Simulation summary

At the scalar-relativistic PBE0 level, the He + Ag system (two neutral atoms in free space) (lowest electronic state found, relative to the separate atoms) (remark: not checked against measurements) shows a pair potential V(r) at r = 0.07 Å of 10979.7 eV, a pair potential V(r) at r = 0.1 Å of 6374.0 eV, a pair potential V(r) at r = 0.125 Å of 4395.6 eV, a pair potential V(r) at r = 0.15 Å of 3188.7 eV, a pair potential V(r) at r = 0.2 Å of 1880.7 eV and a pair potential V(r) at r = 0.25 Å of 1222.6 eV.
At the scalar-relativistic ωB97M-V level, an isolated pair of neutral He and Br atoms (lowest electronic state found, relative to the separate atoms) (remark: not checked against measurements) shows a pair potential V(r) at r = 0.3 Å of 595.3 eV, a pair potential V(r) at r = 0.35 Å of 421.3 eV, a pair potential V(r) at r = 0.4 Å of 310.5 eV, a pair potential V(r) at r = 0.45 Å of 234.0 eV, a pair potential V(r) at r = 0.5 Å of 178.0 eV and a pair potential V(r) at r = 0.6 Å of 104.3 eV.
According to scalar-relativistic CCSD(T), the N + Bi system (two neutral atoms in free space) (lowest electronic state found, relative to the separate atoms) (remark: not checked against measurements; lacks spin-orbit coupling, which matters here) has a pair potential V(r) at r = 0.8 Å of 194.7 eV, a pair potential V(r) at r = 0.9 Å of 122.6 eV, a pair potential V(r) at r = 1 Å of 78.15 eV, a pair potential V(r) at r = 1.1 Å of 48.64 eV, a pair potential V(r) at r = 1.2 Å of 28.99 eV and a pair potential V(r) at r = 1.3 Å of 16.16 eV.
According to scalar-relativistic MP2, the Zr + Sn system (two neutral atoms in free space) (lowest electronic state found, relative to the separate atoms) (remark: not checked against measurements) has a pair potential V(r) at r = 1 Å of 233.6 eV, a pair potential V(r) at r = 1.1 Å of 154.7 eV, a pair potential V(r) at r = 1.2 Å of 104.0 eV, a pair potential V(r) at r = 1.3 Å of 70.19 eV, a pair potential V(r) at r = 1.4 Å of 47.35 eV and a pair potential V(r) at r = 1.5 Å of 31.67 eV.
According to scalar-relativistic Hartree-Fock, the Na + Kr system (two neutral atoms in free space) (lowest electronic state found, relative to the separate atoms) (remark: not checked against measurements) has a pair potential V(r) at r = 1.1 Å of 54.88 eV, a pair potential V(r) at r = 1.2 Å of 39.83 eV, a pair potential V(r) at r = 1.3 Å of 29.04 eV, a pair potential V(r) at r = 1.4 Å of 21.02 eV, a pair potential V(r) at r = 1.5 Å of 15.08 eV and a pair potential V(r) at r = 1.6 Å of 10.74 eV.
According to scalar-relativistic ωB97M-V, the C + As system (two neutral atoms in free space) (lowest electronic state found, relative to the separate atoms) (remark: not checked against measurements) has a pair potential V(r) at r = 0.9 Å of 52.75 eV, a pair potential V(r) at r = 1 Å of 30.66 eV, a pair potential V(r) at r = 1.1 Å of 16.20 eV, a pair potential V(r) at r = 1.2 Å of 7.011 eV, a pair potential V(r) at r = 1.3 Å of 1.414 eV and a pair potential V(r) at r = 1.4 Å of -1.788 eV.
According to scalar-relativistic Hartree-Fock, the P + W system (two neutral atoms in free space) (lowest electronic state found, relative to the separate atoms) (remark: not checked against measurements) has a pair potential V(r) at r = 0.6 Å of 853.1 eV, a pair potential V(r) at r = 0.7 Å of 505.7 eV and a pair potential V(r) at r = 0.8 Å of 315.4 eV.
At the scalar-relativistic LDA level, the Ti + Re system (two neutral atoms in free space) (lowest electronic state found, relative to the separate atoms) (remark: not checked against measurements) shows a pair potential V(r) at r = 0.7 Å of 645.2 eV, a pair potential V(r) at r = 0.8 Å of 365.0 eV and a pair potential V(r) at r = 0.9 Å of 209.3 eV.
According to scalar-relativistic CCSD(T), an isolated pair of neutral Be and As atoms (lowest electronic state found, relative to the separate atoms) (remark: not checked against measurements) has a pair potential V(r) at r = 0.35 Å of 774.1 eV, a pair potential V(r) at r = 0.4 Å of 567.1 eV, a pair potential V(r) at r = 0.45 Å of 419.4 eV, a pair potential V(r) at r = 0.5 Å of 310.7 eV, a pair potential V(r) at r = 0.6 Å of 174.8 eV and a pair potential V(r) at r = 0.7 Å of 103.9 eV.
According to scalar-relativistic MP2, the Ba + Hf system (two neutral atoms in free space) (lowest electronic state found, relative to the separate atoms) (remark: not checked against measurements; lacks spin-orbit coupling, which matters here) has a pair potential V(r) at r = 1.1 Å of 201.5 eV, a pair potential V(r) at r = 1.2 Å of 134.2 eV, a pair potential V(r) at r = 1.3 Å of 90.33 eV, a pair potential V(r) at r = 1.4 Å of 60.66 eV, a pair potential V(r) at r = 1.5 Å of 40.77 eV and a pair potential V(r) at r = 1.6 Å of 27.42 eV.
According to scalar-relativistic CCSD(T), the He + Ni system (two neutral atoms in free space) (lowest electronic state found, relative to the separate atoms) (remark: not checked against measurements) has a pair potential V(r) at r = 0.25 Å of 762.4 eV, a pair potential V(r) at r = 0.3 Å of 490.2 eV, a pair potential V(r) at r = 0.35 Å of 326.9 eV, a pair potential V(r) at r = 0.4 Å of 225.6 eV, a pair potential V(r) at r = 0.45 Å of 160.5 eV and a pair potential V(r) at r = 0.5 Å of 117.3 eV.
According to scalar-relativistic r2SCAN, the C + Sr system (two neutral atoms in free space) (lowest electronic state found, relative to the separate atoms) (remark: not checked against measurements) has a pair potential V(r) at r = 0.9 Å of 67.93 eV, a pair potential V(r) at r = 1 Å of 40.64 eV, a pair potential V(r) at r = 1.1 Å of 24.31 eV, a pair potential V(r) at r = 1.2 Å of 14.58 eV, a pair potential V(r) at r = 1.3 Å of 8.682 eV and a pair potential V(r) at r = 1.4 Å of 5.019 eV.
At the scalar-relativistic CCSD(T) level, the Co + Kr system (two neutral atoms in free space) (lowest electronic state found, relative to the separate atoms) (remark: not checked against measurements) shows a pair potential V(r) at r = 1.4 Å of 18.88 eV, a pair potential V(r) at r = 1.6 Å of 8.117 eV, a pair potential V(r) at r = 2 Å of 2.007 eV, a pair potential V(r) at r = 2.4 Å of 0.778 eV, a pair potential V(r) at r = 2.6 Å of 0.626 eV and a pair potential V(r) at r = 2.8 Å of 0.405 eV.
At the scalar-relativistic CCSD(T) level, the O + Fe system (two neutral atoms in free space) (lowest electronic state found, relative to the separate atoms) (remark: not checked against measurements) shows a pair potential V(r) at r = 0.125 Å of 10139.5 eV, a pair potential V(r) at r = 0.15 Å of 7351.2 eV, a pair potential V(r) at r = 0.2 Å of 4179.3 eV, a pair potential V(r) at r = 0.25 Å of 2579.7 eV, a pair potential V(r) at r = 0.3 Å of 1707.4 eV and a pair potential V(r) at r = 0.35 Å of 1190.4 eV.
At the scalar-relativistic PBE0 level, the Kr + Zr system (two neutral atoms in free space) (lowest electronic state found, relative to the separate atoms) (remark: not checked against measurements) shows a pair potential V(r) at r = 0.7 Å of 707.5 eV, a pair potential V(r) at r = 0.8 Å of 446.3 eV, a pair potential V(r) at r = 0.9 Å of 292.9 eV, a pair potential V(r) at r = 1 Å of 195.6 eV, a pair potential V(r) at r = 1.1 Å of 132.7 eV and a pair potential V(r) at r = 1.2 Å of 91.06 eV.
According to scalar-relativistic r2SCAN, the H + Pt system (two neutral atoms in free space) (lowest electronic state found, relative to the separate atoms) (remark: not checked against measurements; lacks spin-orbit coupling, which matters here) has a pair potential V(r) at r = 1 Å of 4.098 eV, a pair potential V(r) at r = 1.1 Å of 0.409 eV, a pair potential V(r) at r = 1.2 Å of -1.735 eV and a pair potential V(r) at r = 1.3 Å of -2.911 eV.
At the scalar-relativistic r2SCAN level, the Zr + Tc system (two neutral atoms in free space) (lowest electronic state found, relative to the separate atoms) (remark: not checked against measurements; r2SCAN's free Zr atom has a configuration that isn't the lowest in CCSD(T); r2SCAN's free Tc atom has a configuration that isn't the lowest in CCSD(T)) shows a pair potential V(r) at r = 1.6 Å of 1.534 eV, a pair potential V(r) at r = 1.8 Å of -3.283 eV and a pair potential V(r) at r = 2 Å of -4.282 eV.
According to scalar-relativistic MP2, the Ne + Ni system (two neutral atoms in free space) (lowest electronic state found, relative to the separate atoms) (remark: not checked against measurements) has a pair potential V(r) at r = 1 Å of 41.05 eV, a pair potential V(r) at r = 1.1 Å of 24.85 eV, a pair potential V(r) at r = 1.2 Å of 15.24 eV, a pair potential V(r) at r = 1.3 Å of 9.727 eV, a pair potential V(r) at r = 1.4 Å of 5.615 eV and a pair potential V(r) at r = 1.5 Å of 3.565 eV.
According to scalar-relativistic ωB97M-V, the Ar + V system (two neutral atoms in free space) (lowest electronic state found, relative to the separate atoms) (remark: not checked against measurements) has a pair potential V(r) at r = 0.5 Å of 870.8 eV, a pair potential V(r) at r = 0.6 Å of 518.8 eV, a pair potential V(r) at r = 0.7 Å of 315.7 eV, a pair potential V(r) at r = 0.8 Å of 190.3 eV, a pair potential V(r) at r = 0.9 Å of 118.7 eV and a pair potential V(r) at r = 1 Å of 79.17 eV.
At the scalar-relativistic CCSD(T) level, the K + As system (two neutral atoms in free space) (lowest electronic state found, relative to the separate atoms) (remark: not checked against measurements) shows a pair potential V(r) at r = 0.4 Å of 2247.7 eV, a pair potential V(r) at r = 0.45 Å of 1648.5 eV, a pair potential V(r) at r = 0.5 Å of 1189.0 eV, a pair potential V(r) at r = 0.6 Å of 652.5 eV, a pair potential V(r) at r = 0.7 Å of 393.7 eV and a pair potential V(r) at r = 0.8 Å of 255.2 eV.
According to scalar-relativistic LDA, the Ti + Ni system (two neutral atoms in free space) (lowest electronic state found, relative to the separate atoms) (remark: not checked against measurements) has a pair potential V(r) at r = 1.1 Å of 31.53 eV, a pair potential V(r) at r = 1.2 Å of 16.10 eV, a pair potential V(r) at r = 1.3 Å of 6.925 eV, a pair potential V(r) at r = 1.4 Å of 1.760 eV, a pair potential V(r) at r = 1.5 Å of -1.256 eV and a pair potential V(r) at r = 1.6 Å of -2.964 eV.
According to scalar-relativistic r2SCAN, an isolated pair of neutral Ga and Tl atoms (lowest electronic state found, relative to the separate atoms) (remark: not checked against measurements; lacks spin-orbit coupling, which matters here) has a pair potential V(r) at r = 1.8 Å of 4.844 eV, a pair potential V(r) at r = 2 Å of 1.065 eV, a pair potential V(r) at r = 2.2 Å of -0.535 eV and a pair potential V(r) at r = 2.4 Å of -1.134 eV.
At the scalar-relativistic PBE0 level, an isolated pair of neutral Fe and Mo atoms (lowest electronic state found, relative to the separate atoms) (remark: not checked against measurements) shows a pair potential V(r) at r = 1.2 Å of 32.36 eV, a pair potential V(r) at r = 1.3 Å of 17.75 eV, a pair potential V(r) at r = 1.4 Å of 9.343 eV, a pair potential V(r) at r = 1.5 Å of 4.761 eV, a pair potential V(r) at r = 1.6 Å of 2.464 eV and a pair potential V(r) at r = 1.8 Å of 0.887 eV.
According to scalar-relativistic Hartree-Fock, the Sb + Xe system (two neutral atoms in free space) (lowest electronic state found, relative to the separate atoms) (remark: not checked against measurements) has a pair potential V(r) at r = 0.8 Å of 806.7 eV, a pair potential V(r) at r = 0.9 Å of 517.6 eV, a pair potential V(r) at r = 1 Å of 335.2 eV, a pair potential V(r) at r = 1.1 Å of 222.2 eV, a pair potential V(r) at r = 1.2 Å of 151.7 eV and a pair potential V(r) at r = 1.3 Å of 106.2 eV.